Computed values

With MACE-MPA-0 (machine-learned potential), we obtain for CaGe4O9 [C2] an enthalpy of formation of -2.05 eV/atom.
Calculations on a neutral Ge interstitial in Fr2GeP2 [Ibam] (30-atom cell, from the pure elements) with DFT-r2SCAN yield a formation enthalpy of 2.08 eV.
Calculations on a neutral vacant nickel site in intermetallic RhNiCu2 [R-3m] (36-atom simulation cell) with DFT-PBEsol yield a density of states within about 0.4 eV of the Fermi energy of 1.181 states/eV per atom, a spin polarisation near the Fermi level of -17.06 %, a net magnetic moment of the simulation cell (spin only) of 3.503 Bohr magnetons and a largest single-site spin moment (m_max) of 0.381 Bohr magnetons.
With MACE-MPA-0 (machine-learned potential), we obtain for the calcium lanthanum copper oxide CaLa2Cu2O6 [I4/mmm] a second-order elastic constant C44 of 29.46 GPa, an isotropic Poisson ratio (VRH) of 0.330, a longitudinal wave velocity of the polycrystalline aggregate of 5.710 km s⁻¹, an aggregate shear-wave velocity VS of 2.880 km s⁻¹ and a Debye characteristic temperature from elastic data of 408.0 K.
With DFT-HSE06, we obtain for substitutional lutetium on the lanthanum site (next to 4 Ag and 8 Si) in lanthanum silver silicide La2AgSi3 [Fmmm] (site fraction 1/8) a density of states within about 0.4 eV of the Fermi energy of 0.293 states/eV per atom.
Calculations on substitutional palladium on the germanium site in GST-124 (GeSb2Te4) [R3m] (site fraction 1/7) with r2SCAN+rVV10 yield a substitution energy E_sub of 0.23 eV.
Calculations on Li substituting for Zn in NaZnP [P63/mmc] (1 in 8) with DD-RSH-CAM yield a calculated energy separation between the highest filled and lowest empty states of 0.000 eV.
With DFT-PBEsol, we obtain for CdHgS2 [P3m1] a V/N of 25.0 Å³ per atom.
Calculations on the magnesium scandium germanide MgSc2Ge2 [P4/mbm] with DFT-HSE06 yield a density of states within about 0.4 eV of the Fermi energy of 0.248 states/eV per atom.
With DFT-r2SCAN, we obtain for the (11-20) surface of Y3Se2 [R-3m] (7.8 Å film) a density of states within about 0.2 eV of the Fermi energy of 0.850 states/eV per atom.
With r2SCAN+rVV10, we obtain for substitutional niobium on the hafnium site (site 1 of 2) in hafnium tin sulfide HfSnS4 [P3m1] (site fraction 1/6) a net magnetic moment of the simulation cell (spin only) of 1 Bohr magnetons and a largest single-site spin moment (m_max) of 0.596 Bohr magnetons.
With DFT-r2SCAN, we obtain for a (11-20) slab of niobium cobalt germanide NbCoGe [P63mc] (film 8.0 angstroms in thickness) a calculated band gap of 0.00 eV.
Calculations on intermetallic Ag8Cu [R-3] with DFT (LDA) yield a density of states within about 0.2 eV of the Fermi energy of 0.283 states/eV per atom.
Calculations on substitutional tin on the antimony site (next to 3 Ga and 1 In) in indium gallium antimonide InGa5Sb6 [P2] (site fraction 1/12) with PET-OMat-S (machine-learned potential) yield a substitution energy E_sub of 0.44 eV.
Calculations on Ga substituting for Zn (next to 3 S and 1 Se) in Zn3S2Se [P63mc] (1 in 24) with DFT-PBEsol (remark: doubtful) yield a substitution energy E_sub of 1.35 eV.
Calculations on strontium oxyorthosilicate (Sr3SiO5) [P4/ncc] with SCAN+rVV10 yield a calculated largest spacing between adjacent energy levels near the Fermi level of 4.456 eV and a calculated energy separation between the highest filled and lowest empty states of 4.456 eV.